Relaxed structures from a DFT study of an extra O atom in amorphous Pd80Si20

They can include metastable forms, forms that only their symmetry keeps from distorting, and reference structures, such as a clean host or a free molecule. Many lattices were held, and may come from another functional. Learned potentials proposed many of the starting structures, and made any amorphous part.

A cell of the glass with one added O atom (1 O, 80 Pd and 20 Si atoms), relaxed in r2SCAN:
101
Lattice="11.282 0.0708 -0.0939 0.0729 11.5039 -0.1006 -0.0961 -0.1027 11.3767" pbc="T T T"
Pd 8.157 10.904 -0.157
Pd 6.348 1.596 0.222
Pd 4.863 5.21 0.352
Pd 2.515 6.877 0.517
Pd 1.544 2.08 0.574
Si 8.906 4.634 0.68
Pd 7.308 6.466 0.828
Pd 3.175 9.538 0.802
Pd 3.881 0.701 0.97
Pd 10.03 6.686 0.982
Pd 10.52 11.278 1.046
Pd 8.993 2.204 1.068
Si 1.676 11.394 1.293
Si 4.646 3.022 1.431
Pd 5.831 8.732 1.363
Si 6.272 11.025 1.413
Pd 11.074 3.97 1.47
Pd 0.526 8.781 1.555
Pd 2.604 4.3 1.654
Pd 8.608 8.902 1.766
Pd 6.861 3.975 1.955
Pd 4.463 6.653 2.549
Pd 8.189 0.22 2.695
Pd 0.918 6.227 2.685
Si 2.584 8.035 2.733
Pd 5.719 1.493 2.929
Si 10.207 7.646 3.136
Pd 4.615 10.589 3.07
Pd 0.369 1.157 3.234
Pd 2.959 1.99 3.205
Pd 9.14 5.202 3.204
Si 10.004 2.878 3.352
Pd 7.028 6.994 3.413
Pd 2.013 10.41 3.395
Pd 10.357 10.162 3.547
Pd 4.696 4.135 3.684
Pd 7.053 9.733 3.903
Pd 0.983 3.857 4.042
Pd 7.784 2.713 4.099
Pd 0.911 8.239 4.518
Pd 3.978 8.508 4.597
Pd 2.681 5.951 4.771
Si 7.065 0.45 4.88
Si 5.131 6.343 4.855
Pd 9.651 0.946 5.069
Pd 8.992 8.141 5.065
Pd 10.932 6.129 5.203
Si 2.937 3.132 5.332
Pd 7.154 5.004 5.332
Si 0.658 11.287 5.251
Pd 2.862 0.466 5.533
Pd 5.213 2.003 5.559
Pd 9.809 3.765 5.634
Pd 5.271 10.676 5.784
Pd 6.434 7.989 5.899
Pd 0.805 2.148 6.12
Pd 10.514 10.005 6.316
Pd 4.566 4.561 6.372
Si 8.775 6.214 6.51
Pd 2.197 9.45 6.47
Pd 7.873 10.459 6.614
Pd 7.613 1.772 6.735
Si 1.446 7.073 6.682
Pd 3.888 7.181 7.045
Pd 1.772 4.625 7.075
Pd 3.388 2.255 7.628
Si 3.652 10.996 7.595
Pd 10.052 1.618 7.764
Si 10.963 3.725 7.798
Pd 6.529 6.193 7.801
Pd 1.033 -0.007 7.917
Pd 8.463 4.192 7.897
Pd 8.69 8.142 7.913
Pd 10.705 6.043 7.951
Pd 5.481 9.195 8.093
Pd 5.959 3.206 8.218
Pd 5.54 0.598 8.417
Pd 0.255 8.546 8.363
Pd 9.656 10.672 8.847
Pd 4.242 5.092 8.978
Pd 2.103 6.65 9.046
Si 7.268 10.495 8.95
Pd 2.899 9.278 9.108
Pd 1.409 3.013 9.366
Pd 7.942 1.445 9.461
Pd 3.009 0.41 9.77
Pd 8.744 6.098 9.891
Pd 9.877 3.394 10.137
Si 6.252 6.076 10.061
O 0.302 1.064 10.185
Pd 7.154 8.356 10.253
Pd 4.068 2.76 10.429
Pd 4.517 7.592 10.351
Pd 7.094 3.905 10.527
Si 10.007 0.953 10.565
Si 2.555 4.656 10.634
Si 0.774 7.899 10.618
Pd 9.836 8.629 10.606
Pd 0.869 10.288 10.561
Pd 5.301 10.407 10.583
Pd 0.295 5.392 10.662

A cell of the glass after its guest was taken out (80 Pd and 20 Si atoms), relaxed in r2SCAN:
100
Lattice="11.282 0.0708 -0.0939 0.0729 11.5039 -0.1006 -0.0961 -0.1027 11.3767" pbc="T T T"
Pd 8.116 10.9 -0.132
Pd 6.31 1.589 0.233
Pd 0.965 1.81 0.27
Pd 4.858 5.232 0.356
Pd 2.513 6.866 0.486
Si 8.95 4.643 0.67
Pd 7.35 6.478 0.827
Pd 3.179 9.572 0.774
Pd 3.734 0.824 0.942
Pd 10.11 6.693 0.959
Pd 8.948 2.213 1.078
Pd 10.472 11.31 1.068
Si 1.638 11.365 1.29
Si 4.691 3.056 1.407
Pd 2.519 4.066 1.434
Pd 5.849 8.747 1.358
Si 6.263 11.048 1.424
Pd 11.063 3.945 1.524
Pd 0.561 8.824 1.506
Pd 8.637 8.899 1.81
Pd 6.874 4.009 1.998
Pd 4.446 6.677 2.535
Pd 8.172 0.234 2.734
Pd 1.007 6.209 2.654
Si 2.609 8.088 2.697
Pd 5.697 1.528 2.92
Pd 4.603 10.627 3.044
Si 10.278 7.635 3.124
Pd 9.149 5.24 3.204
Pd 0.349 1.179 3.253
Pd 2.952 1.929 3.284
Si 9.975 2.885 3.375
Pd 7.002 7 3.403
Pd 2.017 10.445 3.403
Pd 4.59 4.154 3.628
Pd 10.378 10.166 3.554
Pd 7.029 9.734 3.909
Pd 7.774 2.706 4.145
Pd 1.034 3.867 4.059
Pd 0.955 8.248 4.501
Pd 3.987 8.533 4.59
Pd 2.695 5.986 4.794
Si 5.136 6.37 4.845
Si 7.075 0.452 4.921
Pd 8.991 8.11 5.023
Pd 9.666 0.947 5.132
Pd 10.967 6.136 5.186
Si 2.962 3.128 5.344
Pd 7.165 5.02 5.318
Si 0.645 11.288 5.256
Pd 2.855 0.448 5.595
Pd 5.25 2.018 5.572
Pd 9.823 3.783 5.648
Pd 5.273 10.693 5.786
Pd 6.441 8.003 5.92
Pd 0.807 2.153 6.136
Pd 4.605 4.57 6.339
Pd 10.541 9.94 6.307
Si 8.803 6.198 6.5
Pd 2.227 9.415 6.516
Pd 7.892 10.442 6.615
Si 1.448 7.087 6.699
Pd 7.661 1.75 6.795
Pd 3.92 7.183 7.047
Pd 1.797 4.632 7.07
Pd 3.432 2.287 7.612
Si 3.645 10.989 7.65
Si 10.984 3.748 7.83
Pd 6.588 6.192 7.805
Pd 1.007 -0.038 7.917
Pd 10.127 1.618 7.893
Pd 8.52 4.176 7.945
Pd 10.738 6.069 7.94
Pd 8.712 8.13 7.906
Pd 5.436 9.229 8.102
Pd 6.006 3.226 8.223
Pd 5.52 0.616 8.442
Pd 0.265 8.573 8.447
Pd 9.665 10.666 8.823
Pd 4.299 5.135 8.942
Si 7.262 10.505 8.952
Pd 2.12 6.666 9.052
Pd 2.852 9.323 9.2
Pd 1.429 2.91 9.31
Pd 7.941 1.413 9.515
Pd 2.894 0.494 9.768
Pd 8.782 6.089 9.902
Si 6.278 6.075 10.072
Pd 9.976 3.263 10.175
Pd 7.14 8.369 10.229
Pd 4.53 7.604 10.347
Pd 4.104 2.787 10.376
Si 10.138 0.895 10.488
Si 2.594 4.645 10.521
Pd 0.77 10.472 10.511
Pd 7.129 3.892 10.563
Pd 0.33 5.264 10.64
Si 0.617 7.721 10.648
Pd 9.791 8.679 10.633
Pd 5.251 10.44 10.601

A cell of the glass with one added O atom (1 O, 80 Pd and 20 Si atoms), relaxed in r2SCAN:
101
Lattice="11.282 0.0708 -0.0939 0.0729 11.5039 -0.1006 -0.0961 -0.1027 11.3767" pbc="T T T"
Pd 6.346 1.497 0.357
Si 8.988 4.597 0.548
Pd 4.894 5.17 0.499
Pd 2.444 6.89 0.534
Pd 3.137 9.567 0.637
Pd 1.691 2.385 0.655
Pd 9.165 2.151 0.757
Si 1.447 0.083 0.896
Pd 7.358 6.354 0.88
Pd 10.484 11.184 0.946
Pd 10.08 6.68 0.965
Pd 3.823 0.679 1.112
Pd 5.79 8.646 1.301
Si 4.634 2.974 1.546
Pd 0.491 8.765 1.495
Si 6.307 10.916 1.492
Pd 11.021 4.022 1.634
Pd 8.558 8.861 1.706
Pd 7.041 3.765 1.882
Pd 2.686 4.472 1.933
Pd 8.216 0.434 2.591
Pd 4.363 6.741 2.616
Si 2.647 8.332 2.667
Pd 0.926 6.337 2.773
Pd 0.194 1.377 2.975
Pd 5.664 1.362 3.045
Pd 4.544 10.388 3.039
Pd 1.925 10.709 2.992
Si 10.203 7.737 3.118
Pd 2.933 2.071 3.314
Pd 9.076 5.34 3.272
Pd 6.946 7.091 3.39
Si 9.895 3.036 3.51
Pd 10.221 10.222 3.468
Pd 4.919 4.144 3.7
Pd 7.13 9.859 3.819
Pd 0.965 3.927 4.154
Pd 7.667 2.828 4.257
Pd 0.962 8.503 4.406
Pd 3.872 8.505 4.737
Pd 2.692 5.94 4.8
Si 7.108 0.515 4.887
Si 5.09 6.409 4.901
Si 0.613 11.309 4.934
Pd 9.637 1.054 5.009
Pd 9.012 8.205 5.081
Pd 11.012 6.309 5.217
Si 2.947 3.11 5.417
Pd 7.117 5.173 5.366
Pd 2.816 0.317 5.462
Pd 5.133 1.976 5.632
Pd 9.848 3.918 5.724
Pd 5.298 10.704 5.742
Pd 6.434 8.074 5.861
Pd 0.814 2.079 6.082
Pd 10.601 10.141 6.287
Pd 4.57 4.556 6.393
Si 8.801 6.279 6.515
Pd 2.129 9.429 6.57
Pd 7.94 10.497 6.56
Si 1.464 7.084 6.699
Pd 7.577 1.767 6.789
Pd 1.792 4.594 7.053
Pd 3.837 7.12 7.12
Pd 9.993 1.532 7.735
Pd 3.349 2.064 7.682
Si 3.62 11.05 7.651
Si 11.083 3.575 7.773
Pd 8.278 4.288 7.818
Pd 6.438 6.337 7.877
Pd 8.667 8.172 7.938
Pd 1.056 0.046 7.962
Pd 10.686 5.879 7.971
Pd 5.369 9.159 8.049
Pd 5.865 3.165 8.186
Pd 0.166 8.436 8.308
Pd 5.604 0.441 8.455
Pd 9.624 10.676 8.845
Si 7.285 10.167 8.879
Pd 4.168 5.008 9.053
Pd 2.011 6.566 9.09
Pd 2.891 9.238 9.11
Pd 1.522 3.011 9.384
O 7.18 1.659 9.579
Si 8.751 1.236 9.883
Pd 9.839 3.422 9.877
Pd 8.73 6.05 9.901
Pd 2.822 0.37 9.957
Si 6.202 5.972 10.111
Pd 11.156 1.089 10.267
Pd 4.445 7.492 10.328
Pd 7.065 8.248 10.286
Pd 0.787 10.007 10.444
Pd 4.111 2.68 10.524
Pd 7.041 3.854 10.488
Si 0.474 7.556 10.625
Pd 9.701 8.621 10.569
Pd 5.256 10.367 10.605
Pd 0.335 5.16 10.768
Si 2.625 4.576 10.853
Pd 8.008 10.771 11.147

A cell of the glass with one added O atom (1 O, 80 Pd and 20 Si atoms), relaxed in r2SCAN:
101
Lattice="11.2202 -0.0271 -0.0325 -0.0294 11.6927 -0.1431 -0.0322 -0.1405 11.2496" pbc="T T T"
Si 6.731 3.645 0.029
Pd 5.016 7.332 -0.037
Pd 0.828 8.563 0.015
Pd 10.926 11.085 -0.02
Pd 6.59 0.751 0.159
Pd 3.889 0.214 0.29
Pd 2.498 3.225 0.274
Si 1.966 10.634 0.548
Pd 2.566 6.257 0.598
Pd 4.705 4.64 0.683
Pd 7.134 5.819 0.735
Pd 5.592 9.823 0.787
Si 11.112 2.44 0.887
O 7.64 2.572 0.903
Pd 0.468 4.72 1.252
Pd 9.655 6.478 1.398
Pd 3.183 8.768 1.616
Pd 9.933 9.239 1.633
Pd 1.593 1.152 1.883
Pd 7.465 8.135 1.881
Pd 4.42 2.17 2.059
Si 5.595 0.081 2.204
Pd 10.081 0.809 2.321
Pd 9.396 3.609 2.33
Pd 0.85 7.349 2.515
Pd 7.771 10.751 2.49
Pd 6.221 4.135 2.726
Pd 4.939 6.664 2.67
Pd 1.095 10.171 2.746
Pd 3.023 4.459 2.892
Pd 7.436 1.711 2.999
Pd 3.411 11.418 3.186
Si 10.632 5.504 3.299
Pd 5.316 9.325 3.398
Pd 0.615 3.39 3.683
Pd 8.168 5.603 3.704
Si 2.842 2.067 3.873
Pd 9.626 7.784 3.915
Si 6.803 7.577 4.051
Pd 10.112 10.513 4.082
Pd 2.854 8.313 4.332
Si 3.551 6.042 4.498
Pd 5.865 0.124 4.567
Pd 0.883 0.898 4.669
Pd 5.074 2.722 4.709
Si 7.503 3.474 4.673
Si 0.502 8.519 4.673
Si 8.269 0.142 4.752
Pd 9.564 2.142 4.822
Pd 1.23 5.991 4.897
Pd 5.733 5.384 5.12
Pd 7.604 9.617 5.22
Si 4.021 10.245 5.315
Pd 10.089 4.808 5.576
Pd 2.618 3.585 5.745
Pd 1.509 10.358 5.788
Pd 5.241 8.074 5.869
Pd 3.532 0.838 6.031
Si 0.369 2.955 6.113
Pd 7.813 7.006 6.125
Pd 10.064 8.924 6.338
Pd 7.272 1.657 6.4
Pd 9.749 -0.096 6.714
Pd 7.771 4.377 6.884
Pd 3.503 5.998 6.859
Pd 1.242 7.777 6.908
Pd 5.77 10.821 6.905
Pd 5.124 3.374 7.315
Si 5.899 5.835 7.424
Pd 1.063 1.075 7.45
Pd 3.434 9.376 7.462
Pd 0.813 4.885 7.643
Pd 9.823 2.461 7.691
Pd 9.842 6.707 7.81
Pd 7.561 8.877 8.036
Si 5.715 1.213 8.247
Pd 2.697 2.949 8.475
Pd 5.155 7.721 8.594
Pd 3.639 0.236 8.711
Pd 7.862 0.16 8.745
Si 9.559 4.584 8.669
Pd 1.235 10.229 8.744
Pd 9.811 9.919 8.835
Si 0.163 8.11 9
Si 10.656 0.447 9.067
Pd 7.368 2.897 9.117
Pd 7.414 5.976 9.226
Pd 2.405 7.044 9.231
Pd 4.502 5.104 9.364
Pd 5.686 10.373 9.485
Pd 0.176 3.173 9.866
Si 2.148 4.759 9.871
Pd 4.845 2.376 10.176
Pd -0.001 5.936 10.175
Pd 3.34 9.336 10.246
Pd 1.531 0.882 10.269
Si 6.872 8.305 10.281
Pd 9.203 7.766 10.432
Pd 9.321 1.415 10.739
Pd 9.107 4.26 10.891
Pd 8.147 10.206 10.988

A cell of the glass after its guest was taken out (80 Pd and 20 Si atoms), relaxed in r2SCAN:
100
Lattice="11.2202 -0.0271 -0.0325 -0.0294 11.6927 -0.1431 -0.0322 -0.1405 11.2496" pbc="T T T"
Pd 5.007 7.358 -0.061
Pd 0.844 8.554 -0.003
Pd 10.985 11.044 -0.023
Pd 3.953 0.252 0.243
Pd 6.726 1.048 0.193
Pd 2.488 3.247 0.26
Si 6.773 3.432 0.289
Pd 7.127 5.798 0.473
Pd 4.706 4.664 0.647
Pd 2.546 6.254 0.611
Si 2.028 10.661 0.554
Pd 5.58 9.848 0.797
Si 11.03 2.47 0.942
Pd 0.456 4.723 1.319
Pd 9.59 6.429 1.405
Pd 3.181 8.764 1.597
Pd 9.923 9.238 1.62
Pd 1.586 1.194 1.847
Pd 7.42 8.063 1.817
Pd 4.5 2.213 1.993
Si 5.686 0.126 2.156
Pd 10.053 0.749 2.285
Pd 9.396 3.561 2.508
Pd 0.793 7.369 2.524
Pd 7.763 10.672 2.547
Pd 6.408 4.112 2.56
Pd 4.966 6.634 2.629
Pd 1.098 10.188 2.723
Pd 7.473 1.665 2.912
Pd 3.053 4.463 2.895
Pd 3.462 11.451 3.063
Si 10.621 5.546 3.337
Pd 5.298 9.305 3.391
Pd 0.658 3.411 3.742
Si 2.883 2.095 3.805
Pd 8.177 5.613 3.784
Pd 9.553 7.842 3.891
Si 6.796 7.571 4.042
Pd 10.134 10.522 4.118
Pd 2.798 8.347 4.311
Pd 5.867 0.116 4.543
Si 3.559 6.103 4.466
Pd 0.94 0.896 4.627
Pd 5.163 2.735 4.638
Si 7.567 3.422 4.644
Si 0.446 8.511 4.701
Si 8.259 0.109 4.785
Pd 9.605 2.056 4.862
Pd 1.241 5.988 4.912
Pd 5.718 5.359 5.074
Pd 7.571 9.601 5.247
Si 3.998 10.259 5.267
Pd 10.096 4.75 5.592
Pd 2.678 3.568 5.734
Pd 5.177 8.043 5.833
Pd 1.46 10.355 5.792
Pd 3.546 0.847 5.94
Si 0.413 2.969 6.151
Pd 7.758 7.007 6.177
Pd 7.273 1.651 6.402
Pd 10.007 8.869 6.381
Pd 9.756 11.57 6.608
Pd 3.464 6.005 6.844
Pd 7.752 4.346 6.881
Pd 1.215 7.777 6.926
Pd 5.746 10.85 6.899
Pd 5.127 3.349 7.307
Pd 1.089 1.068 7.419
Si 5.841 5.822 7.386
Pd 3.416 9.402 7.42
Pd 9.826 2.485 7.712
Pd 0.853 4.893 7.651
Pd 9.857 6.576 7.799
Pd 7.536 8.954 8.037
Si 5.752 1.226 8.295
Pd 2.685 2.971 8.467
Pd 3.639 0.265 8.644
Pd 5.139 7.768 8.566
Pd 7.886 0.195 8.748
Pd 1.223 10.185 8.749
Si 9.399 4.529 8.87
Pd 9.796 9.928 8.872
Si 10.694 0.436 9.03
Si 0.086 8.065 9.002
Pd 7.423 6.113 9.086
Pd 7.373 2.941 9.242
Pd 4.487 5.142 9.336
Pd 2.364 7.05 9.252
Pd 5.703 10.469 9.506
Pd 0.152 3.16 9.899
Si 2.114 4.771 9.867
Pd 4.81 2.424 10.146
Pd 1.554 0.871 10.238
Pd 11.13 5.863 10.189
Pd 3.359 9.359 10.224
Si 6.851 8.391 10.279
Pd 9.174 7.799 10.469
Pd 9.355 1.309 10.784
Pd 8.134 10.299 11.05
Pd 9.081 4.003 11.149

A cell of the glass with one added O atom (1 O, 80 Pd and 20 Si atoms), relaxed in r2SCAN:
101
Lattice="11.2202 -0.0271 -0.0325 -0.0294 11.6927 -0.1431 -0.0322 -0.1405 11.2496" pbc="T T T"
Pd 8.007 10.387 -0.148
Pd 4.938 7.315 -0.014
Pd 0.808 8.402 -0.028
Pd 2.446 2.965 0.068
Pd 7.067 5.635 0.094
Si 6.692 3.29 0.194
Pd 3.734 0.16 0.276
Pd 6.592 0.936 0.302
Pd 2.528 6.207 0.444
Pd 10.693 10.663 0.512
Pd 4.631 4.548 0.566
Si 1.842 10.519 0.551
Si 11.099 2.314 0.937
Pd 5.418 9.856 0.886
Pd 0.483 4.584 1.166
Pd 9.555 6.221 1.198
Pd 7.427 8.037 1.182
Pd 3.097 8.733 1.693
Pd 4.521 2.111 1.931
Pd 1.637 1.136 1.966
Pd 9.874 8.714 2.187
Si 5.658 0.043 2.298
Pd 9.389 3.501 2.425
Pd 6.488 4.184 2.419
Pd 0.896 7.186 2.443
Pd 10.16 0.709 2.623
Pd 4.745 6.513 2.562
Pd 7.844 10.608 2.589
Pd 2.965 4.264 2.686
Pd 0.987 10.276 2.795
Pd 7.445 1.661 2.893
Si 10.668 5.422 3.171
Pd 3.475 11.328 3.217
O 6.967 7.575 3.26
Pd 5.413 9.319 3.514
Pd 0.626 3.292 3.628
Pd 8.288 5.706 3.691
Si 2.937 1.978 3.838
Si 8.219 8.476 3.872
Si 3.624 5.655 4.387
Pd 3.138 8.067 4.415
Si 0.871 8.579 4.402
Pd 5.157 2.925 4.474
Si 7.589 3.558 4.534
Pd 10.118 10.286 4.469
Pd 5.865 0.248 4.636
Si 8.333 0.254 4.689
Pd 10.179 7.354 4.735
Pd 0.933 0.915 4.784
Pd 1.343 5.87 4.788
Pd 9.59 2.158 4.875
Pd 5.863 5.582 4.987
Si 4.115 10.256 5.339
Pd 10.215 4.698 5.487
Pd 7.555 9.951 5.524
Pd 2.693 3.574 5.62
Pd 1.696 10.348 5.694
Pd 5.411 8.242 6.028
Pd 3.595 0.965 6.093
Si 0.468 2.909 6.159
Pd 7.894 7.319 6.183
Pd 7.224 1.845 6.379
Pd 7.799 4.607 6.694
Pd 3.54 6.131 6.718
Pd 1.181 7.773 6.71
Pd 9.498 0.037 6.867
Pd 10.002 9.046 6.941
Pd 5.095 3.646 7.045
Pd 5.625 11.003 7.069
Si 5.874 5.975 7.317
Pd 3.416 9.327 7.454
Pd 0.916 1.025 7.568
Pd 9.707 2.785 7.582
Pd 1.013 4.842 7.572
Pd 10.033 6.42 7.599
Si 5.375 1.507 7.995
Pd 7.598 9.282 8.217
Pd 2.763 2.857 8.377
Pd 1.143 10.055 8.517
Pd 5.138 7.781 8.651
Pd 3.406 0.169 8.778
Pd 7.598 0.583 8.918
Pd 7.554 6.417 8.896
Si 0.035 8.05 8.905
Si 10.249 0.972 8.999
Si 9.262 4.663 8.971
Pd 7.113 3.391 9.067
Pd 2.292 7 9.077
Pd 9.825 10.459 9.199
Pd 4.488 5.129 9.28
Pd 5.565 10.472 9.615
Pd 0.116 3.061 9.814
Si 2.151 4.667 9.792
Pd 4.795 2.238 10.13
Pd 11.126 5.778 10.094
Si 6.781 8.386 10.253
Pd 3.219 9.254 10.256
Pd 1.063 0.523 10.417
Pd 9.352 7.948 10.356
Pd 9.011 3.725 11.082
Pd 9.282 1.047 11.151

A cell of the glass with one added O atom (1 O, 80 Pd and 20 Si atoms), relaxed in r2SCAN:
101
Lattice="11.2245 0.0656 -0.0374 0.0658 11.4512 -0.0796 -0.038 -0.0799 11.5131" pbc="T T T"
Si 6.566 7.046 0.087
Pd 10.549 0.584 0.161
Pd 1.792 1.73 0.186
Si 10.102 4.894 0.423
Pd 10.992 9.325 0.618
Si 5.583 2.203 0.714
Pd 2.591 6.012 0.707
Pd 8.416 10.576 0.761
Pd 3.665 3.443 0.962
Pd 2.913 8.91 1.17
Pd 5.693 9.667 1.305
Pd 3.94 0.44 1.372
Pd 9.344 2.842 1.435
Pd 0.864 3.963 1.402
Pd 11.193 6.706 1.509
Pd 8.73 7.919 1.48
Pd 6.377 4.193 1.638
O 6.429 7.593 1.637
Pd 7.163 1.234 2.111
Si 0.16 1.796 2.089
Pd 1.298 11.001 2.15
Pd 4.721 6.353 2.342
Pd 8.839 5.253 2.475
Pd 9.827 0.289 2.778
Pd 2.253 1.969 3.046
Pd 4.924 2.536 3.293
Pd 2.925 4.629 3.307
Pd 2.058 7.205 3.272
Pd 10.718 9.199 3.282
Pd 7.943 9.87 3.337
Si 3.241 11.009 3.432
Pd 4.227 8.814 3.507
Si 9.643 7.118 3.578
Pd 5.58 11.256 3.765
Si 5.512 4.843 3.941
Pd 0.137 5.06 3.887
Pd 7.46 3.528 4.043
Pd 7.035 6.841 3.998
Pd 10.143 2.729 4.107
Pd 8.105 0.887 4.691
Si 6.215 9.033 4.666
Pd 1.848 9.65 4.739
Si 9.821 10.664 4.977
Pd 0.423 0.55 5.057
Pd 4.308 6.668 5.236
Pd 0.23 7.401 5.194
Pd 3.401 1.046 5.321
Si 2.071 5.729 5.274
Pd 1.529 3.17 5.351
Pd 9.086 5.633 5.533
Pd 8.865 8.465 5.482
Pd 4.082 3.95 5.638
Pd 5.899 1.886 5.795
Si 10.699 4.043 6.06
Pd 4.169 9.546 6.18
Pd 6.546 5.07 6.331
Pd 6.797 10.666 6.26
Pd 8.527 2.93 6.502
Pd 6.403 7.854 6.704
Pd 11.192 9.739 6.718
Pd 2.256 7.55 6.895
Pd 9.133 0.263 7.156
Si 4.549 0.216 7.272
Pd 1.954 0.065 7.35
Pd 11.21 2.215 7.523
Pd 1.297 4.949 7.482
Si 5.39 3.289 7.601
Pd 10.613 7.12 7.593
Pd 3.011 2.607 7.75
Si 8.328 6.662 7.652
Si 4.42 7.701 8.038
Pd 4.163 5.262 8.097
Pd 8.58 9.177 8.12
Pd 9.805 4.656 8.248
Pd 6.486 1.245 8.384
Pd 5.598 9.962 8.639
Pd 2.914 9.423 8.748
Si 8.974 2.193 8.76
Pd 7.244 3.974 8.806
Pd 11.148 11.391 8.982
Pd 6.454 6.584 9.104
Si 1.483 1.634 9.375
Pd 0.355 8.628 9.438
Pd 2.443 6.695 9.48
Pd 3.663 0.56 9.551
Pd 8.421 0.07 9.809
Pd 4.859 2.909 9.986
Pd 9.138 7.14 10.009
Pd 2.224 3.893 10.093
Pd 10.618 2.909 10.316
Pd 0.154 5.649 10.292
Si 9.542 9.524 10.305
Pd 7.155 8.955 10.523
Pd 4.52 7.969 10.568
Pd 1.769 10.526 10.903
Pd 6.004 0.147 11.043
Pd 7.626 2.377 10.954
Si 4.133 10.203 11.004
Pd 4.929 5.325 11.062
Pd 7.878 5.091 11.22
Si 1.318 7.669 11.351

A cell of the glass with one added O atom (1 O, 80 Pd and 20 Si atoms), relaxed in r2SCAN:
101
Lattice="11.2245 0.0656 -0.0374 0.0658 11.4512 -0.0796 -0.038 -0.0799 11.5131" pbc="T T T"
Pd 10.596 0.633 0.082
Pd 1.954 1.698 0.235
Si 9.989 4.897 0.442
Si 6.407 7.128 0.408
Pd 10.975 9.331 0.616
Pd 2.606 6.038 0.72
Si 5.568 2.153 0.815
Pd 8.478 10.565 0.764
Pd 3.706 3.495 0.997
Pd 2.901 8.884 1.121
Pd 0.861 3.967 1.277
Pd 8.475 7.842 1.398
Pd 5.847 9.315 1.382
Pd 3.978 0.323 1.503
Pd 9.374 2.824 1.545
Pd 11.089 6.706 1.551
Pd 6.354 4.236 1.651
Si 0.223 1.79 2.022
Pd 7.21 1.212 2.129
Pd 4.871 6.616 2.138
Pd 1.321 10.988 2.151
Pd 8.8 5.243 2.509
Pd 9.875 0.289 2.75
Pd 2.262 2.038 3.072
Pd 2.045 7.217 3.197
Pd 4.934 2.548 3.305
Pd 3.074 4.728 3.26
Pd 10.696 9.176 3.279
Pd 7.926 9.86 3.323
Pd 4.131 8.931 3.47
Si 9.57 7.151 3.55
Si 3.138 11.113 3.595
Pd 0.194 4.968 3.811
Pd 5.559 11.291 3.771
Si 5.544 4.943 3.857
Pd 7.026 6.976 3.865
Pd 7.444 3.535 4.053
Pd 10.17 2.671 4.234
Si 6.137 9.062 4.601
Pd 8.101 0.881 4.665
Pd 1.821 9.542 4.745
Pd 0.572 0.523 4.929
Si 9.849 10.734 4.94
Pd 4.346 6.738 5.09
Pd 0.237 7.293 5.138
Si 2.105 5.71 5.238
Pd 3.447 1.155 5.393
Pd 1.603 3.224 5.406
Pd 9.106 5.604 5.447
Pd 8.866 8.48 5.475
Pd 4.148 4.036 5.633
Pd 5.939 1.92 5.804
Si 10.746 4.07 6.089
Pd 4.131 9.594 6.178
Pd 6.709 10.678 6.235
Pd 6.581 5.143 6.337
Pd 8.455 2.956 6.525
Pd 11.148 9.714 6.615
Pd 6.379 7.899 6.659
Pd 2.299 7.55 6.852
Pd 8.961 0.21 7.138
Pd 1.935 0.061 7.346
Si 4.558 0.228 7.309
Pd 11.003 2.044 7.284
Pd 1.321 5.028 7.469
Pd 10.559 7.141 7.517
Si 5.45 3.335 7.597
Si 8.289 6.636 7.583
Pd 3.212 2.618 7.81
Si 4.44 7.736 8.049
Pd 4.22 5.3 8.134
Pd 8.53 9.168 8.126
Pd 9.808 4.671 8.213
Pd 6.469 1.258 8.416
Si 8.914 2.177 8.747
Pd 2.921 9.421 8.74
Pd 5.635 9.924 8.661
Pd 7.249 4.033 8.867
Pd 10.963 11.175 8.874
O 1.112 2.6 9.148
Pd 6.473 6.662 9.095
Pd 0.358 8.535 9.436
Si 1.442 1.026 9.499
Pd 2.458 6.738 9.475
Pd 3.751 0.517 9.584
Pd 8.382 0.087 9.86
Pd 9.187 7.082 9.924
Pd 4.935 2.844 10.098
Pd 2.443 4.075 10.152
Si 9.517 9.475 10.295
Pd 10.397 3.031 10.398
Pd 0.186 5.615 10.356
Pd 4.538 7.981 10.593
Pd 7.193 8.893 10.562
Pd 1.735 10.505 10.869
Pd 7.607 2.433 11.037
Pd 4.941 5.333 10.98
Si 4.15 10.186 11.097
Pd 6.026 0.063 11.174
Pd 7.78 5.252 11.272
Si 1.256 7.625 11.381
